Simulation summary

formula, space group, functional, energy of the lowest d-d exciton by the Bethe-Salpeter equation [eV]
TiV₂O₄, Fd3̄m, the spin-polarised Bethe-Salpeter equation (on G0W0's levels from HSE06), 1.15
CaVSi₂O₆, C2/c, the spin-polarised Bethe-Salpeter equation (on G0W0's levels from HSE06), 1.17
NiNb₂O₆, P4₂/mnm, the spin-polarised Bethe-Salpeter equation (on G0W0's levels from HSE06), 0.71